Simulation summary

Task: estimate the DFT (r2SCAN) result for Cd2In2BiSbSe2 [Pm] (2 + 2 superlattice).
Answer: average nearest-neighbor distance around Sb (CN = 4) 2.793 angstrom and average nearest-neighbor distance around Bi (CN = 4) 2.855 angstrom